{"formula": "baddeleyite-type hafnium oxide", "case": "nearest-neighbor F_{O}–Ba_{Hf} pair, on the O site with 3 Hf neighbours at a mean 2.08 Å, net spin 1 μB at charge +2 and 0 μB at charge +1", "xc": "DD-r2SCAN", "remark": "from an extrapolated curve; such values missed their lab check", "Franck–Condon energy EFC in final charge state +2, from the ground-state geometry of initial charge state +1 [eV]": 1.23, "mean number of phonons emitted (Huang–Rhys factor) on relaxing in charge state +2 from the charge +1 geometry": 42}
{"formula": "hexagonal lanthanum oxide", "case": "point defect Cu_{La}, net spin 1 μB at charge +1 and 0 μB at charge 0", "xc": "DD-r2SCAN", "remark": "it has rearranged away from the named sites; the same atoms are lower as another defect; such values missed their lab check", "Franck–Condon energy EFC in final charge state +1, from the ground-state geometry of initial charge state 0 [eV]": 1.04, "mean number of phonons emitted (Huang–Rhys factor) on relaxing in charge state +1 from the charge 0 geometry": 38, "effective phonon frequency ħΩ for charge state +1 in the +1/0 configuration coordinate diagram [meV]": 22, "Franck–Condon energy EFC in final charge state 0, from the ground-state geometry of initial charge state +1 [eV]": 1.20, "mean number of phonons emitted (Huang–Rhys factor) on relaxing in charge state 0 from the charge +1 geometry": 41, "effective phonon frequency ħΩ for charge state 0 in the +1/0 configuration coordinate diagram [meV]": 24}
{"formula": "sapphire (alumina)", "case": "point defect Pt_{i}, net spin 0 μB at charge +4 and 1 μB at charge +3", "xc": "r2SCAN", "remark": "the same atoms are lower as another defect; an unsure charge correction; such values missed their lab check", "Franck–Condon energy EFC in final charge state +4, from the ground-state geometry of initial charge state +3 [eV]": 1.60, "mean number of phonons emitted (Huang–Rhys factor) on relaxing in charge state +4 from the charge +3 geometry": 21, "effective phonon frequency ħΩ for charge state +4 in the +4/+3 configuration coordinate diagram [meV]": 69, "Franck–Condon energy EFC in final charge state +3, from the ground-state geometry of initial charge state +4 [eV]": 1.71, "mean number of phonons emitted (Huang–Rhys factor) on relaxing in charge state +3 from the charge +4 geometry": 24, "effective phonon frequency ħΩ for charge state +3 in the +4/+3 configuration coordinate diagram [meV]": 63}
{"formula": "2H-aluminum nitride", "case": "point defect P_{Al}, net spin 0 μB at charge 0 and 1 μB at charge -1", "xc": "r2SCAN", "remark": "one charge is never the lowest (negative U); from an extrapolated curve; such values missed their lab check", "Franck–Condon energy EFC in final charge state -1, from the ground-state geometry of initial charge state 0 [eV]": 1.64, "mean number of phonons emitted (Huang–Rhys factor) on relaxing in charge state -1 from the charge 0 geometry": 40}
{"formula": "IGZO", "sg": "P2/m", "case": "nearest-neighbor Va_{Zn}–Sn_{In} pair, with its cations ordered, on the In site with 6 O neighbours at a mean 2.19 Å, net spin 1 μB at charge 0 and 0 μB at charge -1", "xc": "DD-r2SCAN", "remark": "one charge is never the lowest (negative U); such values missed their lab check", "Franck–Condon energy EFC in final charge state 0, from the ground-state geometry of initial charge state -1 [eV]": 1.14, "mean number of phonons emitted (Huang–Rhys factor) on relaxing in charge state 0 from the charge -1 geometry": 44, "effective phonon frequency ħΩ for charge state 0 in the 0/-1 configuration coordinate diagram [meV]": 22, "Franck–Condon energy EFC in final charge state -1, from the ground-state geometry of initial charge state 0 [eV]": 1.55, "mean number of phonons emitted (Huang–Rhys factor) on relaxing in charge state -1 from the charge 0 geometry": 45, "effective phonon frequency ħΩ for charge state -1 in the 0/-1 configuration coordinate diagram [meV]": 31}
{"formula": "zinc-blende gallium arsenide", "sg": "F-43m", "case": "nearest-neighbor Va_{Ga}–Be_{Ga} pair, net spin 0 μB at charge 0 and 1 μB at charge -1, in a metastable form at charge -1", "xc": "DD-r2SCAN", "remark": "the same atoms are lower as another defect; the spin is unsure; may be a broken-symmetry spin state; from an extrapolated curve; such values missed their lab check", "Franck–Condon energy EFC in final charge state 0, from the ground-state geometry of initial charge state -1 [eV]": 0.17, "mean number of phonons emitted (Huang–Rhys factor) on relaxing in charge state 0 from the charge -1 geometry": 17}
{"formula": "baddeleyite (zirconia)", "case": "point defect Bi_{Zr}, net spin 1 μB at charge 0 and 0 μB at charge -1", "xc": "r2SCAN", "remark": "one charge is never the lowest (negative U); such values missed their lab check", "Franck–Condon energy EFC in final charge state 0, from the ground-state geometry of initial charge state -1 [eV]": 0.74, "mean number of phonons emitted (Huang–Rhys factor) on relaxing in charge state 0 from the charge -1 geometry": 12, "effective phonon frequency ħΩ for charge state 0 in the 0/-1 configuration coordinate diagram [meV]": 52, "Franck–Condon energy EFC in final charge state -1, from the ground-state geometry of initial charge state 0 [eV]": 0.82, "mean number of phonons emitted (Huang–Rhys factor) on relaxing in charge state -1 from the charge 0 geometry": 14, "effective phonon frequency ħΩ for charge state -1 in the 0/-1 configuration coordinate diagram [meV]": 53}
{"formula": "4H-SiC", "sg": "P63mc", "case": "S on C's site next to interstitial C, on the quasi-cubic site of C, net spin 1 μB at charge +3 and 0 μB at charge +2, in a metastable form at charge +2", "xc": "DD-r2SCAN", "remark": "the pair isn't bound at some charges; such values missed their lab check", "Franck–Condon energy EFC in final charge state +3, from the ground-state geometry of initial charge state +2 [eV]": 0.85, "mean number of phonons emitted (Huang–Rhys factor) on relaxing in charge state +3 from the charge +2 geometry": 22, "effective phonon frequency ħΩ for charge state +3 in the +3/+2 configuration coordinate diagram [meV]": 37, "Franck–Condon energy EFC in final charge state +2, from the ground-state geometry of initial charge state +3 [eV]": 0.69, "mean number of phonons emitted (Huang–Rhys factor) on relaxing in charge state +2 from the charge +3 geometry": 13, "effective phonon frequency ħΩ for charge state +2 in the +3/+2 configuration coordinate diagram [meV]": 51}
{"formula": "rutile germanium dioxide", "sg": "P42/mnm", "case": "point defect Tc_{Ge}, net spin 2 μB at charge +1 and 3 μB at charge 0", "xc": "r2SCAN", "remark": "such values missed their lab check", "Franck–Condon energy EFC in final charge state +1, from the ground-state geometry of initial charge state 0 [eV]": 0.74, "mean number of phonons emitted (Huang–Rhys factor) on relaxing in charge state +1 from the charge 0 geometry": 9.3, "effective phonon frequency ħΩ for charge state +1 in the +1/0 configuration coordinate diagram [meV]": 72, "Franck–Condon energy EFC in final charge state 0, from the ground-state geometry of initial charge state +1 [eV]": 0.77, "mean number of phonons emitted (Huang–Rhys factor) on relaxing in charge state 0 from the charge +1 geometry": 9.7, "effective phonon frequency ħΩ for charge state 0 in the +1/0 configuration coordinate diagram [meV]": 74}
{"formula": "bixbyite In2O3", "sg": "Ia-3", "case": "Br on O's site, net spin 1 μB at charge +2 and 0 μB at charge +1", "xc": "r2SCAN", "remark": "one charge would lose its carrier to a band; from an extrapolated curve; such values missed their lab check", "Franck–Condon energy EFC in final charge state +2, from the ground-state geometry of initial charge state +1 [eV]": 0.75, "mean number of phonons emitted (Huang–Rhys factor) on relaxing in charge state +2 from the charge +1 geometry": 37}
{"formula": "α-quartz silica", "case": "nearest-neighbor Cu_{i}–B_{Si} pair, net spin 1 μB at charge +1 and 0 μB at charge 0", "xc": "HSE06", "remark": "such values missed their lab check", "Franck–Condon energy EFC in final charge state +1, from the ground-state geometry of initial charge state 0 [eV]": 1.23, "mean number of phonons emitted (Huang–Rhys factor) on relaxing in charge state +1 from the charge 0 geometry": 52, "effective phonon frequency ħΩ for charge state +1 in the +1/0 configuration coordinate diagram [meV]": 18, "Franck–Condon energy EFC in final charge state 0, from the ground-state geometry of initial charge state +1 [eV]": 1.29, "mean number of phonons emitted (Huang–Rhys factor) on relaxing in charge state 0 from the charge +1 geometry": 59, "effective phonon frequency ħΩ for charge state 0 in the +1/0 configuration coordinate diagram [meV]": 17}
{"formula": "wurtzite gallium nitride", "sg": "P63mc", "case": "nearest-neighbor Va_{Ga}–Zn_{Ga} pair, net spin 2 μB at charge 0 and 3 μB at charge -1, in a metastable form at charge 0", "xc": "r2SCAN", "remark": "the same atoms are lower as another defect; may be a broken-symmetry spin state; the spin is unsure; such values missed their lab check", "Franck–Condon energy EFC in final charge state 0, from the ground-state geometry of initial charge state -1 [eV]": 0.31, "mean number of phonons emitted (Huang–Rhys factor) on relaxing in charge state 0 from the charge -1 geometry": 7.1, "effective phonon frequency ħΩ for charge state 0 in the 0/-1 configuration coordinate diagram [meV]": 30, "Franck–Condon energy EFC in final charge state -1, from the ground-state geometry of initial charge state 0 [eV]": 0.32, "mean number of phonons emitted (Huang–Rhys factor) on relaxing in charge state -1 from the charge 0 geometry": 7.3, "effective phonon frequency ħΩ for charge state -1 in the 0/-1 configuration coordinate diagram [meV]": 31}